Relaxed structures from a DFT study of C on Al's site next to Mg on Al's site in Al2O3 (R-3c)

They can include metastable forms and reference structures, such as a clean host or a free molecule. Learned potentials proposed many of the starting structures, and made any amorphous part.

A periodic cell (Al74CMgO114, charge +1, net moment 1 μB), relaxed in HSE06:
190
Lattice="4.7529 10.9763 -4.3267 7.1293 -9.6043 -4.3267 -11.8822 -1.372 -4.3267" pbc="T T T"
O -0.72 -1.473 -11.923
O 1.654 0.113 -11.895
O -0.929 1.37 -11.895
Al -0.006 -0.002 -11.052
Al -0.009 -2.742 -10.577
Al -2.385 1.373 -10.564
Al 2.374 1.37 -10.545
O 3.302 -0.008 -9.752
O 5.494 1.253 -9.759
O -1.623 -5.332 -9.693
O -3.827 -4.115 -9.723
O 0.921 -4.108 -9.731
O 3.094 -2.858 -9.746
O -1.658 -2.838 -9.734
O -4.052 -1.266 -9.728
O 0.717 -1.262 -9.749
O 5.492 -1.26 -9.744
O -1.468 -0.004 -9.745
O -4.047 1.254 -9.732
O 0.719 1.261 -9.743
O -1.655 2.859 -9.75
O 3.103 2.864 -9.742
O -3.827 4.117 -9.736
O 0.922 4.121 -9.739
O -1.644 5.375 -9.741
Al -4.743 -5.498 -8.9
Al 0.019 -5.459 -8.857
Al -2.391 -1.359 -8.898
Al 2.37 -1.372 -8.908
Al 7.132 -1.387 -8.9
Al -0.005 2.746 -8.896
Al 4.743 2.713 -8.922
Al -4.763 2.755 -8.893
Al -2.36 6.832 -8.865
Al -4.756 -8.241 -8.378
Al -2.374 -4.099 -8.402
Al 2.384 -4.111 -8.413
Al -4.79 0.006 -8.41
Al -0.007 0.005 -8.417
Al 4.751 -0.015 -8.415
Al 9.502 -0.005 -8.417
Al -2.381 4.108 -8.418
Al 2.367 4.115 -8.402
Al -4.737 8.235 -8.379
O -0.918 -9.598 -7.564
O -3.106 -8.344 -7.56
O -5.474 -6.746 -7.581
O -0.727 -6.734 -7.554
O -3.296 -5.491 -7.579
O 1.458 -5.479 -7.557
O -5.48 -4.221 -7.572
O -0.729 -4.211 -7.551
O 4.033 -4.245 -7.57
O -3.12 -2.622 -7.573
O 1.646 -2.639 -7.568
O 6.415 -2.647 -7.574
O -0.931 -1.361 -7.567
O 3.845 -1.416 -7.62
O 8.589 -1.374 -7.574
O -5.773 -1.331 -7.564
O -3.135 -0.113 -7.579
O 1.645 -0.137 -7.614
O 6.403 -0.122 -7.568
O -5.526 1.481 -7.563
O -0.771 1.489 -7.62
O 4.048 1.478 -7.625
O 8.779 1.478 -7.568
O -3.323 2.741 -7.579
O 1.462 2.743 -7.581
O 6.239 2.731 -7.583
O -5.492 4.008 -7.566
O -0.742 4.004 -7.592
O 4.025 4.006 -7.552
O 8.77 4.006 -7.571
O -7.861 5.614 -7.566
O -3.106 5.596 -7.575
O 1.661 5.607 -7.562
O -5.673 6.871 -7.581
O -0.91 6.852 -7.563
O -3.091 8.119 -7.57
Al 4.764 -2.759 -6.752
Al -2.395 1.373 -6.751
Al -7.123 -6.861 -6.729
Al -2.376 -6.852 -6.715
Al 2.375 -6.862 -6.729
Al -4.753 -2.746 -6.734
Al -0.001 -2.727 -6.728
Al 9.499 -2.734 -6.728
Al 2.347 1.305 -6.676
Al 7.152 1.345 -6.734
Al -7.119 1.469 -6.652
Al -4.757 5.492 -6.731
Al 0.001 5.469 -6.715
Al 4.754 5.531 -6.715
Al -2.366 9.602 -6.725
Al 2.385 -9.61 -6.254
Al 4.74 -5.489 -6.252
Al -2.391 -1.369 -6.26
Al 2.394 -1.385 -6.28
Al 7.134 -1.389 -6.259
Al -0.02 2.745 -6.271
Al 4.863 2.743 -6.329
Al -4.746 -5.483 -6.245
Al 0.003 -5.472 -6.226
Al -7.082 -1.445 -6.182
Al -9.452 2.841 -6.184
Al -4.749 2.76 -6.245
Al -2.375 6.859 -6.235
Al 2.392 6.871 -6.248
Al 7.147 6.856 -6.248
O 3.183 2.669 -5.629
O 3.165 0.061 -5.545
O 0.849 1.366 -5.537
O 3.098 -8.119 -5.412
O 0.914 -6.861 -5.397
O 5.664 -6.867 -5.396
O -1.643 -5.594 -5.396
O 3.101 -5.6 -5.405
O 7.88 -5.645 -5.434
O -8.755 -3.998 -5.4
O -4.008 -4 -5.409
O 0.737 -3.977 -5.403
O 5.493 -4.023 -5.411
O -6.19 -2.781 -5.395
O 3.315 -2.753 -5.413
O -1.448 -2.712 -5.403
O -8.741 -1.47 -5.393
O -4.049 -1.48 -5.428
O 5.495 -1.515 -5.417
O 0.754 -1.44 -5.384
O -6.448 0.115 -5.446
O -1.685 0.117 -5.42
O -8.603 1.4 -5.378
O -3.859 1.37 -5.414
O 5.633 1.371 -5.379
O -6.391 2.644 -5.367
O -1.683 2.622 -5.419
O -4.029 4.231 -5.405
O 0.626 4.223 -5.418
O 5.493 4.232 -5.415
O -1.478 5.501 -5.395
O 3.379 5.587 -5.431
O 0.749 6.742 -5.396
O 5.526 6.784 -5.406
O 3.125 8.379 -5.43
O 0.922 9.597 -5.414
Al 4.697 -0.06 -4.673
Al -0.018 0.087 -4.683
Al -2.355 -4.106 -4.562
Al 2.383 -4.106 -4.57
Al -4.766 0 -4.576
Al -2.374 4.114 -4.577
Mg 2.383 4.131 -4.613
Al 4.767 8.24 -4.575
Al 4.726 -8.225 -4.544
Al -9.503 0.007 -4.506
Al 2.371 -6.847 -4.09
Al -4.738 -2.757 -4.079
Al 4.764 -2.758 -4.1
Al 0.024 -2.704 -4.091
Al -2.393 1.377 -4.102
Al 0.016 5.461 -4.085
Al 4.733 5.494 -4.087
Al -7.137 1.39 -4.042
O -0.9 -4.076 -3.266
O -3.088 -2.839 -3.252
O -5.482 -1.26 -3.27
O -3.292 -0.002 -3.254
O -5.483 1.255 -3.25
O 1.649 -5.357 -3.247
O 3.838 -4.109 -3.242
O 1.677 -2.808 -3.248
O -0.639 -1.186 -3.241
O 4.03 -1.226 -3.247
O 1.726 0.255 -3.201
O -0.704 1.251 -3.248
C 2.367 1.374 -3.23
O 3.66 1.383 -3.248
O 1.731 2.486 -3.199
O -3.105 2.848 -3.24
O -0.905 4.08 -3.237
O 3.844 4.132 -3.17
O 1.617 5.338 -3.153
Al -2.37 -1.366 -2.414
Al 2.446 -1.412 -2.346
Al -0.071 2.714 -2.344
Al -0.078 0.006 -1.862
O 0.953 -1.329 -1.121
O -1.684 -0.097 -1.074
O 0.715 1.456 -1.058

A periodic cell (Al74CMgO114), relaxed in HSE06:
190
Lattice="4.7529 10.9763 -4.3267 7.1293 -9.6043 -4.3267 -11.8822 -1.372 -4.3267" pbc="T T T"
O -0.723 -1.479 -11.917
O 1.663 0.095 -11.868
O -0.933 1.368 -11.886
Al -0.007 0.005 -11.047
Al -0.007 -2.737 -10.577
Al -2.384 1.371 -10.565
Al 2.372 1.374 -10.539
O -1.616 -5.338 -9.716
O -3.818 -4.131 -9.749
O 0.919 -4.107 -9.735
O 3.094 -2.853 -9.748
O -1.657 -2.844 -9.738
O -4.05 -1.27 -9.731
O 0.719 -1.264 -9.74
O 5.489 -1.261 -9.743
O -1.467 -0.006 -9.742
O 3.305 -0.001 -9.739
O -4.045 1.253 -9.726
O 0.719 1.256 -9.737
O 5.488 1.259 -9.742
O -1.654 2.862 -9.736
O 3.105 2.863 -9.74
O -3.832 4.118 -9.73
O 0.921 4.123 -9.734
O -1.644 5.374 -9.733
Al -4.74 -5.504 -8.893
Al 0.021 -5.463 -8.861
Al -2.389 -1.357 -8.903
Al 2.371 -1.361 -8.892
Al 7.122 -1.384 -8.898
Al -4.762 2.748 -8.899
Al 0.006 2.742 -8.89
Al 4.748 2.738 -8.893
Al -2.364 6.833 -8.868
Al -4.759 -8.244 -8.446
Al -2.373 -4.101 -8.405
Al 2.376 -4.104 -8.41
Al -4.792 0.001 -8.418
Al 0.008 0.009 -8.399
Al 4.738 0.005 -8.397
Al 9.493 0 -8.412
Al -2.377 4.106 -8.413
Al 2.377 4.1 -8.395
Al -4.739 8.234 -8.377
O -0.917 -9.602 -7.561
O -3.107 -8.351 -7.553
O -5.469 -6.745 -7.569
O -0.731 -6.737 -7.565
O -3.288 -5.474 -7.564
O 1.453 -5.482 -7.567
O -5.476 -4.222 -7.574
O -0.727 -4.213 -7.56
O 3.998 -4.226 -7.572
O -3.124 -2.627 -7.578
O 1.638 -2.634 -7.566
O 6.417 -2.639 -7.579
O -0.934 -1.367 -7.569
O 3.847 -1.413 -7.617
O 8.59 -1.388 -7.578
O -5.762 -1.338 -7.562
O -3.142 -0.118 -7.584
O 1.653 -0.124 -7.59
O 6.399 -0.118 -7.567
O -5.526 1.483 -7.569
O -0.78 1.488 -7.62
O 4.033 1.495 -7.591
O 8.765 1.476 -7.562
O -3.323 2.74 -7.576
O 1.44 2.744 -7.587
O 6.214 2.747 -7.565
O -5.49 4.009 -7.566
O -0.735 4.009 -7.565
O 4.054 4.041 -7.617
O -7.864 5.601 -7.575
O -3.105 5.595 -7.573
O 1.656 5.601 -7.559
O -5.678 6.863 -7.584
O -0.909 6.857 -7.569
O -3.092 8.113 -7.564
O 8.755 4.001 -7.546
Al -7.117 -6.866 -6.732
Al -2.383 -6.858 -6.716
Al 2.381 -6.859 -6.724
Al 4.756 -2.765 -6.749
Al -4.761 -2.748 -6.735
Al -0.002 -2.729 -6.723
Al 9.507 -2.749 -6.734
Al -2.396 1.366 -6.745
Al 7.119 1.368 -6.728
Al -7.121 1.451 -6.669
Al -4.753 5.493 -6.725
Al 0.002 5.481 -6.725
Al 4.759 5.499 -6.745
Al -2.371 9.603 -6.713
Al 2.373 1.372 -6.563
Al -2.399 -1.38 -6.267
Al 2.387 -1.369 -6.276
Al 7.133 -1.385 -6.261
Al -0.011 2.729 -6.272
Al 4.748 2.753 -6.281
Al 7.139 6.849 -6.252
Al 2.382 6.866 -6.255
Al 2.379 -9.611 -6.247
Al -4.747 -5.49 -6.248
Al 0 -5.48 -6.23
Al 4.773 -5.506 -6.249
Al -7.092 -1.437 -6.191
Al -9.47 2.816 -6.153
Al -4.746 2.758 -6.246
Al -2.375 6.861 -6.239
O 3.166 0.039 -5.521
O 0.822 1.346 -5.529
O 3.145 2.719 -5.528
O 3.093 -8.126 -5.404
O 0.925 -6.86 -5.414
O -1.649 -5.591 -5.409
O 3.105 -5.602 -5.408
O 7.918 -5.594 -5.374
O -8.765 -4.011 -5.394
O -4.017 -4.002 -5.407
O 0.732 -3.988 -5.399
O 5.491 -4.014 -5.407
O -6.196 -2.777 -5.396
O 3.309 -2.752 -5.411
O -1.455 -2.727 -5.405
O -8.736 -1.49 -5.371
O -4.052 -1.485 -5.425
O 0.742 -1.454 -5.378
O 5.498 -1.514 -5.415
O -6.438 0.115 -5.439
O -1.705 0.098 -5.442
O -8.593 1.39 -5.384
O -3.86 1.37 -5.414
O 5.639 1.371 -5.379
O -6.402 2.647 -5.392
O -1.673 2.624 -5.415
O -4.028 4.233 -5.408
O 0.742 4.188 -5.368
O 5.486 4.248 -5.415
O -1.45 5.492 -5.429
O 3.315 5.514 -5.408
O 0.745 6.732 -5.397
O 5.491 6.769 -5.413
O 3.113 8.355 -5.418
O 0.916 9.59 -5.412
O 5.632 -6.858 -5.347
Al 4.7 -0.055 -4.667
Al -0.048 0.067 -4.68
Al 2.452 4.08 -4.655
Al -2.363 -4.116 -4.569
Al 2.391 -4.113 -4.577
Al -4.764 0.001 -4.57
Al -2.373 4.124 -4.562
Al 4.761 8.249 -4.58
Al 4.73 -8.215 -4.541
Al -9.516 -0.008 -4.498
Al 2.37 -6.855 -4.086
Al -4.743 -2.752 -4.083
Al 4.765 -2.762 -4.101
Al 0.022 -2.723 -4.083
Al -2.383 1.365 -4.091
Al 0.002 5.463 -4.086
Al 4.758 5.501 -4.095
Al -7.138 1.381 -4.047
O -5.489 -1.261 -3.262
O -3.304 -0.014 -3.252
O -0.731 1.136 -3.291
O -5.484 1.257 -3.252
O 1.836 2.463 -3.257
O -0.985 4.181 -3.28
O 1.656 -5.356 -3.249
O -0.912 -4.098 -3.248
O 3.841 -4.114 -3.24
O -3.094 -2.848 -3.249
O 1.677 -2.821 -3.242
O -0.649 -1.247 -3.223
O 4.039 -1.249 -3.237
O 1.775 0.244 -3.198
C 2.437 1.349 -3.24
O 3.743 1.323 -3.193
O -3.107 2.839 -3.24
O 3.818 4.114 -3.231
O 1.659 5.261 -3.226
Mg -0.023 2.729 -2.452
Al -2.365 -1.371 -2.413
Al 2.445 -1.415 -2.344
Al -0.085 0.031 -1.865
O 0.948 -1.336 -1.122
O -1.691 -0.111 -1.066
O 0.744 1.414 -1.017

A periodic cell (Al74CMgO114, charge -1, net moment 1 μB), relaxed in HSE06:
190
Lattice="4.7529 10.9763 -4.3267 7.1293 -9.6043 -4.3267 -11.8822 -1.372 -4.3267" pbc="T T T"
O -0.737 -1.486 -11.905
O 1.65 0.121 -11.904
O -0.931 1.369 -11.911
Al 0.002 -0.006 -11.06
Al 0.015 -2.738 -10.564
Al -2.38 1.376 -10.585
Al 2.373 1.356 -10.559
O 0.904 -4.163 -9.791
O 3.097 -2.871 -9.756
O 0.715 -1.247 -9.759
O 5.529 -1.249 -9.791
O 3.312 0.005 -9.761
O 0.693 1.297 -9.79
O -1.66 -5.383 -9.744
O -3.844 -4.116 -9.734
O -1.652 -2.859 -9.737
O -4.025 -1.263 -9.731
O -1.472 0.003 -9.736
O -4.036 1.255 -9.738
O 5.486 1.27 -9.739
O -1.655 2.861 -9.74
O 3.098 2.854 -9.729
O -3.831 4.118 -9.729
O 0.918 4.121 -9.735
O -1.631 5.38 -9.722
Al -4.78 -5.475 -8.893
Al -0.004 -5.493 -8.9
Al -2.369 -1.376 -8.893
Al 7.132 -1.37 -8.901
Al -4.76 2.747 -8.901
Al -0.007 2.746 -8.902
Al 4.751 2.745 -8.891
Al -2.377 6.855 -8.882
Al 2.376 -1.371 -8.712
Al -4.758 -8.228 -8.404
Al -2.383 -4.123 -8.419
Al 2.365 -4.119 -8.439
Al -4.742 -0.001 -8.416
Al 0.002 0.006 -8.446
Al 4.759 0.001 -8.449
Al 9.507 -0.001 -8.418
Al -2.381 4.117 -8.415
Al 2.369 4.118 -8.411
Al -4.753 8.23 -8.386
O 1.584 -2.712 -7.705
O 3.935 -1.373 -7.714
O 1.608 -0.012 -7.708
O -0.916 -9.596 -7.58
O -3.103 -8.333 -7.58
O -0.735 -6.757 -7.577
O -5.488 -6.737 -7.578
O -3.304 -5.49 -7.572
O 1.446 -5.506 -7.582
O -5.46 -4.213 -7.559
O -0.75 -4.245 -7.597
O -3.089 -2.631 -7.568
O 6.404 -2.626 -7.563
O -5.663 -1.37 -7.558
O -0.896 -1.368 -7.552
O 8.59 -1.374 -7.576
O -3.092 -0.114 -7.571
O 6.419 -0.107 -7.584
O -5.48 1.471 -7.57
O -0.735 1.495 -7.584
O 8.778 1.481 -7.574
O -3.298 2.738 -7.576
O 6.199 2.735 -7.571
O 1.446 2.754 -7.568
O -5.476 3.991 -7.578
O -0.732 4.008 -7.57
O 4.008 3.985 -7.557
O 8.776 4.003 -7.569
O -7.868 5.595 -7.58
O -3.1 5.595 -7.572
O 1.644 5.601 -7.571
O -5.681 6.855 -7.576
O -0.914 6.856 -7.575
O -3.097 8.12 -7.578
O 3.999 -4.209 -7.542
O 4.017 1.46 -7.55
Al 0.072 -2.774 -6.8
Al 4.694 -2.648 -6.773
Al 2.328 1.303 -6.792
Al -2.377 -6.863 -6.73
Al 2.389 -6.863 -6.728
Al -7.137 -6.848 -6.726
Al -4.727 -2.732 -6.714
Al 9.508 -2.743 -6.735
Al -7.13 1.368 -6.731
Al -2.367 1.377 -6.739
Al 7.128 1.369 -6.741
Al -4.752 5.492 -6.73
Al -0.006 5.49 -6.73
Al 4.76 5.458 -6.714
Al -2.384 9.605 -6.732
Al 2.38 -9.613 -6.253
Al -0.003 -5.478 -6.255
Al 4.731 -5.47 -6.25
Al -2.341 -1.365 -6.251
Al 7.124 -1.371 -6.259
Al -4.75 2.74 -6.256
Al 0.004 2.743 -6.261
Al 4.735 2.713 -6.252
Al 2.378 6.849 -6.251
Al 7.12 6.859 -6.285
Al -4.744 -5.483 -6.243
Al -7.127 -1.38 -6.22
Al -9.516 2.749 -6.248
Al -2.392 6.871 -6.232
C 2.4 -1.325 -5.601
O 3.101 -8.156 -5.41
O 0.908 -6.858 -5.405
O 5.672 -6.85 -5.411
O 3.131 -5.696 -5.443
O -1.655 -5.598 -5.41
O 7.837 -5.58 -5.41
O -8.782 -4.002 -5.385
O -4.002 -3.995 -5.409
O 0.631 -3.963 -5.447
O 5.387 -3.947 -5.387
O -6.193 -2.746 -5.398
O -1.403 -2.679 -5.387
O 3.172 -2.429 -5.379
O -8.774 -1.477 -5.392
O -4.006 -1.48 -5.411
O 5.483 -1.471 -5.391
O -6.399 0.109 -5.412
O -1.606 0.114 -5.408
O 5.655 1.345 -5.403
O -8.59 1.369 -5.42
O -3.818 1.361 -5.419
O 0.929 1.364 -5.399
O 3.093 2.548 -5.392
O -6.404 2.62 -5.415
O -1.639 2.635 -5.41
O -4.02 4.213 -5.411
O 0.726 4.22 -5.404
O 5.457 4.193 -5.386
O -1.456 5.492 -5.399
O 3.288 5.465 -5.409
O 0.733 6.744 -5.407
O 5.472 6.731 -5.391
O 3.114 8.341 -5.422
O 0.936 9.598 -5.419
O 1.033 -1.411 -5.327
O 3.014 -0.091 -5.337
Al 4.742 -8.226 -4.572
Al -2.352 -4.099 -4.573
Mg 2.373 -4.111 -4.622
Al -9.506 0.007 -4.551
Al -4.744 -0.002 -4.568
Al -2.381 4.118 -4.562
Al 2.372 4.102 -4.57
Al 4.756 8.224 -4.56
Al 0.022 0.027 -4.526
Al 4.784 -0.022 -4.522
Al 2.369 -6.839 -4.087
Al -4.747 -2.747 -4.077
Al -7.124 1.373 -4.085
Al -2.369 1.374 -4.096
Al -0.006 5.498 -4.08
Al 4.751 5.484 -4.081
Al 0.026 -2.801 -4.048
Al 4.771 -2.731 -4.02
Al 2.35 1.397 -4.044
O -3.091 -2.854 -3.25
O -5.473 -1.253 -3.257
O -0.696 -1.258 -3.266
O -3.281 -0.004 -3.257
O 4.019 1.247 -3.258
O -5.471 1.259 -3.254
O -3.095 2.85 -3.272
O 1.633 -5.425 -3.184
O -0.926 -4.139 -3.234
O 3.871 -4.082 -3.194
O 1.609 -2.824 -3.155
O 4.039 -1.255 -3.199
O 1.463 0.031 -3.194
O -0.724 1.269 -3.237
O 1.63 2.868 -3.234
O -0.931 4.135 -3.232
O 3.822 4.103 -3.25
O 1.645 5.377 -3.246
Al -2.359 -1.372 -2.413
Al 2.368 -1.376 -2.351
Al -0.022 2.76 -2.386
Al 0.008 0.01 -1.896
O -1.646 -0.11 -1.091
O 0.725 1.501 -1.072
O 0.915 -1.353 -1.048

A periodic cell (Al74CMgO114, charge +1, net moment 1 μB), relaxed in DD-r2SCAN (32.2% exact exchange):
190
Lattice="4.7188 10.8976 -4.2966 7.0782 -9.5354 -4.2966 -11.797 -1.3622 -4.2966" pbc="T T T"
O -0.715 -1.464 -11.839
O 1.642 0.11 -11.812
O -0.92 1.358 -11.812
Al -0.005 -0.004 -10.974
Al -0.009 -2.724 -10.505
Al -2.367 1.363 -10.491
Al 2.358 1.36 -10.471
O -3.8 -4.086 -9.654
O 0.914 -4.08 -9.664
O -1.645 -2.818 -9.666
O 3.074 -2.838 -9.678
O -4.023 -1.258 -9.659
O 0.713 -1.255 -9.682
O 5.453 -1.252 -9.675
O -1.457 -0.005 -9.676
O 3.278 -0.009 -9.682
O -4.016 1.244 -9.664
O 5.454 1.245 -9.688
O 0.716 1.251 -9.674
O -1.641 2.837 -9.68
O 3.082 2.841 -9.674
O -3.799 4.086 -9.668
O 0.917 4.089 -9.669
O -1.631 5.335 -9.672
O -1.611 -5.296 -9.625
Al 4.71 2.699 -8.858
Al -4.708 -5.459 -8.836
Al 0.02 -5.422 -8.795
Al -2.373 -1.351 -8.834
Al 2.353 -1.364 -8.844
Al 7.081 -1.377 -8.836
Al -4.728 2.734 -8.83
Al -0.002 2.725 -8.831
Al -2.343 6.781 -8.802
Al 2.368 -4.083 -8.356
Al -4.755 0.005 -8.352
Al -0.007 0.003 -8.36
Al 4.717 -0.013 -8.356
Al 9.435 -0.006 -8.359
Al -2.362 4.077 -8.359
Al -4.721 -8.182 -8.32
Al -2.357 -4.071 -8.343
Al 2.357 4.084 -8.341
Al -4.703 8.174 -8.322
O 3.819 -1.407 -7.565
O 1.632 -0.139 -7.56
O -0.763 1.477 -7.564
O 4.015 1.468 -7.565
O -0.911 -9.531 -7.511
O -3.083 -8.285 -7.507
O -5.434 -6.7 -7.527
O -0.722 -6.688 -7.502
O -3.271 -5.452 -7.525
O 1.449 -5.441 -7.506
O -5.441 -4.192 -7.519
O -0.723 -4.182 -7.498
O 4.004 -4.215 -7.517
O -3.097 -2.605 -7.52
O 1.634 -2.623 -7.515
O 6.368 -2.629 -7.521
O -0.923 -1.353 -7.515
O 8.528 -1.365 -7.52
O -5.73 -1.322 -7.51
O -3.112 -0.112 -7.526
O 6.356 -0.121 -7.514
O -5.485 1.468 -7.511
O 8.717 1.465 -7.515
O -3.297 2.72 -7.526
O 1.459 2.722 -7.52
O 6.197 2.71 -7.531
O -5.452 3.977 -7.514
O -0.734 3.974 -7.538
O 4.004 3.976 -7.504
O 8.709 3.977 -7.518
O -7.805 5.571 -7.514
O -3.083 5.554 -7.522
O 1.65 5.565 -7.509
O -5.631 6.82 -7.528
O -0.902 6.802 -7.51
O -3.069 8.06 -7.517
Al -7.071 -6.813 -6.681
Al -2.358 -6.804 -6.666
Al 2.358 -6.814 -6.681
Al -4.719 -2.727 -6.686
Al 0 -2.709 -6.68
Al 4.73 -2.74 -6.703
Al 9.432 -2.715 -6.679
Al 7.101 1.335 -6.685
Al -2.376 1.362 -6.701
Al 0.003 5.429 -6.667
Al -4.723 5.451 -6.684
Al 4.72 5.485 -6.673
Al -2.349 9.532 -6.676
Al 2.327 1.286 -6.628
Al -7.067 1.455 -6.607
Al 4.829 2.726 -6.291
Al 2.368 -9.542 -6.21
Al 4.708 -5.451 -6.209
Al -4.711 -5.445 -6.201
Al 0.004 -5.434 -6.185
Al -2.373 -1.36 -6.216
Al 2.377 -1.38 -6.236
Al 7.082 -1.38 -6.215
Al -4.714 2.738 -6.202
Al -0.017 2.724 -6.226
Al -2.357 6.808 -6.192
Al 2.376 6.819 -6.205
Al 7.095 6.804 -6.205
Al -7.031 -1.437 -6.139
Al -9.384 2.818 -6.139
O 3.159 2.642 -5.563
O 3.14 0.056 -5.504
O 0.843 1.352 -5.494
O 3.079 -8.063 -5.375
O 0.911 -6.812 -5.363
O 5.625 -6.819 -5.358
O -1.63 -5.554 -5.36
O 3.081 -5.56 -5.367
O 7.825 -5.604 -5.394
O -8.692 -3.971 -5.363
O -3.979 -3.973 -5.371
O 0.733 -3.952 -5.365
O 5.455 -3.995 -5.373
O -6.147 -2.762 -5.357
O -1.438 -2.694 -5.364
O 3.291 -2.736 -5.375
O -8.679 -1.458 -5.358
O -4.019 -1.47 -5.389
O 5.455 -1.504 -5.378
O -6.401 0.112 -5.408
O -1.671 0.114 -5.381
O -3.831 1.358 -5.376
O -1.668 2.603 -5.381
O -3.999 4.198 -5.367
O 0.624 4.19 -5.378
O 5.455 4.199 -5.378
O -1.467 5.46 -5.357
O 3.352 5.54 -5.395
O 0.744 6.693 -5.358
O 5.486 6.733 -5.369
O 3.103 8.315 -5.391
O 0.915 9.527 -5.375
O 0.749 -1.433 -5.347
O -8.542 1.386 -5.343
O 5.59 1.363 -5.342
O -6.345 2.624 -5.331
Al 4.663 -0.059 -4.638
Al -0.016 0.081 -4.645
Mg 2.362 4.106 -4.566
Al 4.694 -8.168 -4.511
Al -2.338 -4.079 -4.529
Al 2.367 -4.079 -4.537
Al -9.435 0.005 -4.473
Al -4.731 -0.001 -4.543
Al -2.357 4.083 -4.544
Al 4.733 8.179 -4.542
Al 2.356 -6.799 -4.063
Al -4.704 -2.738 -4.05
Al 0.024 -2.687 -4.063
Al 4.73 -2.739 -4.071
Al -2.374 1.365 -4.073
Al 0.015 5.422 -4.057
Al 4.7 5.452 -4.061
Al -7.085 1.378 -4.016
O 1.639 -5.321 -3.225
O 3.812 -4.081 -3.219
O -0.893 -4.049 -3.242
O -3.066 -2.82 -3.229
O 1.665 -2.789 -3.225
O -5.443 -1.253 -3.246
O -0.634 -1.181 -3.217
O 4 -1.219 -3.224
O -3.267 -0.004 -3.23
O 1.71 0.251 -3.181
O -5.443 1.245 -3.228
O -0.698 1.241 -3.224
C 2.348 1.363 -3.214
O 3.634 1.373 -3.232
O 1.716 2.47 -3.179
O -3.082 2.825 -3.218
O -0.898 4.05 -3.214
O 3.817 4.101 -3.147
O 1.603 5.3 -3.128
Al -2.352 -1.358 -2.396
Al 2.427 -1.403 -2.331
Al -0.069 2.695 -2.328
Al -0.076 0.005 -1.85
O 0.946 -1.321 -1.112
O -1.67 -0.097 -1.066
O 0.713 1.445 -1.052
